First-principles data

| crystal | symmetry | case | expt. | method | theoretical smallest direct band-gap energy Eg,dir [eV] |
|---|---|---|---|---|---|
| RbSb | #19 | on the r2SCAN+rVV10 structure | band gap = 0.88 eV | evGW0 | 1.56 |
| cubic Rb2SnBr6 | - | - | - | hybrid DFT (HSE06) | 2.61 |
| SrMg3SiN4 | #88 | - | - | rVV10 | 2.71 |
| CaGeO3 perovskite | #62 | - | - | BEEF-vdW | 2.08 |
| MgAgAs-type HfNiSn | - | - | - | PBE0 | 2.13 |
| BaMnO3 | #186 | - | - | DFT (r2SCAN) | 2.75 |
| Y2Mo4O15 | P21/c | on the r2SCAN structure | - | G0W0@r2SCAN | 5.78 |
| w-AlN | - | on the r2SCAN structure | band gap = 6.28 eV (hexagonal, 0 K) | PBE0 | 6.33 |
| Li2EuGeS4 | I-42m | on the r2SCAN structure | - | PBE0 | 2.92 |
| trigonal SbI3 | - | on the r2SCAN+rVV10 structure | band gap = 2.3 eV | DD-RSH-CAM with spin-orbit coupling | 2.61 |
| Ba2HgS5 | #62 | - | - | r2SCAN+D4 | 1.94 |
| tetragonal zircon BiVO4 | #141 | - | - | r2SCAN+D4 | 2.83 |
| IrS2 | #62 | on the r2SCAN structure | optical gap = 0.9 eV (300 K, direct) | HSE06 with spin-orbit coupling | 1.18 |
| K3B6O10Cl | #160 | on the r2SCAN structure | - | mBJ | 8.68 |
| CaWO4 | I41/a | on the r2SCAN structure | - | hybrid DFT (HSE06) | 5.70 |
| antifluorite Mg2Ge | #225 | - | smallest direct gap = 1.64 eV (antifluorite, E0 transition at k = 0, tentative assignment, electroreflectance) | HSEsol | 1.76 |